formula & space group & method & remark & formation energy [eV atom⁻¹] & experiment \\
\hline
Sr3PtAl2InSn2 & Amm2 & DFT (PBEsol) & - & -0.61 & - \\
NbZn4 & R-3m & RPA@r²SCAN & - & 0.07 & - \\
BiPd$_6$Sr & Cmmm & DFT (r2SCAN) & doubtful: it includes the strain energy of another functional's geometry & -0.32 & - \\
SiZr & Cmmm & LAK & - & -0.47 & SiZr (phase not stated): formation enthalpy = -35.4 kcal/mol, or -0.768 eV/atom (298 K) \\
Ge$_3$SSn$_2$Te$_4$ & C2/m & DFT (r2SCAN) & - & -0.10 & - \\
Co7Ni3 & C2/m & SevenNet-l3i5 (machine-learned potential) & - & -0.03 & - \\
LiScPb2O6 & R3 & AM05 & doubtful: it includes the strain energy of another functional's geometry & -1.76 & - \\
Cu$_2$MgNb & Fm$\bar{3}$m & hybrid DFT (HSE06) & - & 0.13 & - \\
AuGaSc & P$\bar{6}$2m & optPBE-vdW & - & -0.73 & - \\
C10H12Sb2O4 & P-1 & rVV10 & - & -0.23 & - \\
AlIrU & P$\bar{6}$2m & DFT (r2SCAN) & doubtful: it includes the strain energy of another functional's geometry & -0.82 & - \\
S$_2$Se$_4$TaTe$_2$W$_3$ & P3m1 & SevenNet-0 (machine-learned potential) & doubtful: it includes the strain energy of another functional's geometry & -0.58 & - \\
Cu5Zn4Tl & P4/mmm & hybrid DFT (HSE06) & doubtful: it includes the strain energy of another functional's geometry & -0.02 & - \\
PbSrTe$_2$ & P4/mmm & SG4 & - & -1.00 & - \\
Mn$_3$Nb$_2$Pd & P6$_3$/mmc & DFT (PBEsol) & - & -0.19 & - \\
Al$_2$PtTi & P4/mmm & TPSS & - & -0.71 & - \\
Cd$_4$Mg$_6$S$_3$Se$_6$Te & Pm & MACE-MPA-0 (machine-learned potential) & - & -0.99 & - \\
ZrNiSi3 & Cmmm & AM05 & doubtful: it includes the strain energy of another functional's geometry & -0.73 & - \\
NpPd2Ge2 & I4/mmm & MACE-MPA-0 (machine-learned potential) & - & -0.46 & - \\
Y4GaAlN6 & C2/m & DFT (r2SCAN) & - & -1.43 & - \\
AlTeF & P-1 & vdW-DF & doubtful: it includes the strain energy of another functional's geometry & -1.83 & - \\
CGa$_2$Ir$_2$Ni$_4$ & P4/mmm & MACE-MPA-0 (machine-learned potential) & - & -0.20 & - \\
AgF$_6$Na$_2$Tl & R3 & vdW-DF3-opt1 & doubtful: it includes the strain energy of another functional's geometry & -2.13 & - \\
ZrTiSe4 & P2/m & rev-vdW-DF2 & - & -1.24 & - \\